First-principles data

At the DFT (r2SCAN) level, BaCu2PdO4 [Ama2] shows an electronic DOS in a window of about ±0.4 eV centered on the Fermi energy of 0.435 states/eV per atom. At the r2SCAN+D3(BJ)-ATM level, a vanadium-for-Cu substitution in L12 PdCu3 [Pm-3m] (site fraction 1/24) shows an electronic DOS in a window of about ±0.4 eV centered on the Fermi energy of 0.361 states/eV per atom, a spin polarization P close to the Fermi level of 17.09 %, a net magnetic moment of the simulation cell (spin only) of 1.495 Bohr magnetons and a highest spin moment of any atom of 1.520 Bohr magnetons. According to DFT-PBEsol, Zr substituting for Ta (next to 12 Co and 4 Ta) in Ta3NbCo8 [P-4m2] (1 in 6) has an electronic DOS in a window of about ±0.4 eV centered on the Fermi energy of 1.405 states/eV per atom, a spin polarization P close to the Fermi level of -7.86 %, a net magnetic moment of the simulation cell (spin only) of 3.738 Bohr magnetons and a highest spin moment of any atom of 0.262 Bohr magnetons. According to DFT-PBEsol, CsV5Se8 [C2/m] (remark: doubtful) has an electronic DOS in a window of about ±0.4 eV centered on the Fermi energy of 0.627 states/eV per atom, a spin polarization P close to the Fermi level of 35.11 % and a highest spin moment of any atom of 1.680 Bohr magnetons. At the r2SCAN+SOC level, the neutral V_{In} defect (site 2 of 2) in ordered In0.625Ga0.375Te [I4/mmm] (32-atom host supercell) shows an electronic DOS in a window of about ±0.4 eV centered on the Fermi energy of 0.372 states/eV per atom. According to r2SCAN+SOC, the Ga_{Cu} defect in infinite-layer SrCuO2 (site fraction 1/8) has an electronic DOS in a window of about ±0.4 eV centered on the Fermi energy of 0.153 states/eV per atom. At the MVS level, the Ge_{Al} defect in InGaAlSb3 [Amm2] (site fraction 1/4) shows an electronic DOS in a window of about ±0.4 eV centered on the Fermi energy of 0.285 states/eV per atom. At the r2SCAN+rVV10 level, the neutral Ni_{Ta} defect in Ta2Pd9Ni [P4/mmm] (48-atom host supercell) shows an electronic DOS in a window of about ±0.4 eV centered on the Fermi energy of 0.487 states/eV per atom, a spin polarization P close to the Fermi level of -35.00 %, a net magnetic moment of the simulation cell (spin only) of 8.281 Bohr magnetons and a highest spin moment of any atom of 1.335 Bohr magnetons. According to revTPSS, the Sn_{Al} defect (next to 11 Al and 1 Ni) in NiAl8 [I4/mmm] (site fraction 1/24) has an electronic DOS in a window of about ±0.4 eV centered on the Fermi energy of 0.399 states/eV per atom. At the DFT-PBEsol level, the neutral V_{Zr} defect (site 2 of 3) in YZr5N6 [C2/m] (36-atom host supercell) shows an electronic DOS in a window of about ±0.4 eV centered on the Fermi energy of 0.252 states/eV per atom. According to hybrid DFT (HSE06), Ca2Ag3AlSn4 [C222] has an electronic DOS in a window of about ±0.4 eV centered on the Fermi energy of 0.179 states/eV per atom. According to DFT-PBEsol, Fe substituting for Pt in VPt3 [Pm-3m] (1 in 24) (remark: doubtful) has an electronic DOS in a window of about ±0.4 eV centered on the Fermi energy of 0.976 states/eV per atom, a spin polarization P close to the Fermi level of 66.50 %, a net magnetic moment of the simulation cell (spin only) of 7.534 Bohr magnetons and a highest spin moment of any atom of 2.515 Bohr magnetons. According to hybrid DFT (HSE06), the neutral Pd_{Zn} defect in Sc4Ir2PdZn [R-3m] (32-atom host supercell) has an electronic DOS in a window of about ±0.4 eV centered on the Fermi energy of 0.389 states/eV per atom. According to DFT (r2SCAN), the Mn_{Nb} defect in Nb3Au [Pm-3n] (site fraction 1/24) has an electronic DOS in a window of about ±0.4 eV centered on the Fermi energy of 1.029 states/eV per atom, a spin polarization P close to the Fermi level of -0.24 %, a net magnetic moment of the simulation cell (spin only) of 7.074 Bohr magnetons and a highest spin moment of any atom of 3.813 Bohr magnetons. According to DFT (r2SCAN), the Zn_{In} defect in U2Co2In [P4/mbm] (doped with 25% zinc) has an electronic DOS in a window of about ±0.4 eV centered on the Fermi energy of 1.695 states/eV per atom. According to hybrid DFT (HSE06), the Cu_{Sn} defect in NiAs-type PtSn [P63/mmc] (site fraction 1/16) has an electronic DOS in a window of about ±0.4 eV centered on the Fermi energy of 0.305 states/eV per atom. According to DFT-PBEsol, the Pt_{Rh} defect (next to 8 Hf and 6 Rh) in Hf4MnRh3 [P4/mmm] (site fraction 1/12) has an electronic DOS in a window of about ±0.4 eV centered on the Fermi energy of 0.735 states/eV per atom. According to DFT-PBEsol, NbTi3O8 [Cm] has an electronic DOS in a window of about ±0.4 eV centered on the Fermi energy of 0.538 states/eV per atom. According to DFT-PBEsol, the Ga_{Ge} defect in TaW4Ge2Si8 [I4/mmm] (doped with 25% gallium) has an electronic DOS in a window of about ±0.4 eV centered on the Fermi energy of 0.196 states/eV per atom. At the DFT (LDA) level, the Pt_{Pd} defect in Ca4PdAg [P4/mcc] (site fraction 1/4) shows an electronic DOS in a window of about ±0.4 eV centered on the Fermi energy of 0.693 states/eV per atom. At the DFT (r2SCAN) level, Ag2Zn5Al [I4/mmm] shows an electronic DOS in a window of about ±0.4 eV centered on the Fermi energy of 0.277 states/eV per atom. At the DFT (r2SCAN) level, the neutral v_{Zr} defect (site 4 of 4) in Zr4VC2N3 [Imm2] (30-atom host supercell) shows an electronic DOS in a window of about ±0.4 eV centered on the Fermi energy of 0.313 states/eV per atom. According to DFT (LDA), Ti3NbN [R-3m] has an electronic DOS in a window of about ±0.4 eV centered on the Fermi energy of 0.716 states/eV per atom. At the DFT (LDA) level, the neutral H_{i} defect in UAsS [P4/nmm] (24-atom host supercell) shows an electronic DOS in a window of about ±0.4 eV centered on the Fermi energy of 1.646 states/eV per atom, a spin polarization P close to the Fermi level of 55.30 %, a net magnetic moment of the simulation cell (spin only) of 15.93 Bohr magnetons and a highest spin moment of any atom of 1.617 Bohr magnetons. According to SCAN, the neutral V_{Ge} defect (site 3 of 15) in Ge15C [P1] (32-atom host supercell) has an electronic DOS in a window of about ±0.4 eV centered on the Fermi energy of 0.176 states/eV per atom. According to DFT (LDA), Ge10Si5C [P1] has an electronic DOS in a window of about ±0.4 eV centered on the Fermi energy of 0.056 states/eV per atom. According to DFT (LDA), the Ga_{Zn} defect in Ca2Rh3Zn [R-3m] (site fraction 1/4) has an electronic DOS in a window of about ±0.4 eV centered on the Fermi energy of 0.853 states/eV per atom. According to OFR2, LaInAl [P31m] has an electronic DOS in a window of about ±0.4 eV centered on the Fermi energy of 0.602 states/eV per atom. At the HSE12 level, Sc5SnSe4 [I4/m] shows an electronic DOS in a window of about ±0.4 eV centered on the Fermi energy of 0.363 states/eV per atom. According to DFT-PBEsol, the neutral V_{N} defect (site 3 of 3) in B5N3P2 [R3m] (40-atom host supercell) has an electronic DOS in a window of about ±0.4 eV centered on the Fermi energy of 0.050 states/eV per atom. At the HSE12s level, the N_{S} defect in Ti5S4 [I4/m] (site fraction 1/12) shows an electronic DOS in a window of about ±0.4 eV centered on the Fermi energy of 0.476 states/eV per atom. According to DFT (r2SCAN), a neutral C vacancy in Sc3SiC [Pm-3m] (35-atom cell) has an electronic DOS in a window of about ±0.4 eV centered on the Fermi energy of 0.578 states/eV per atom.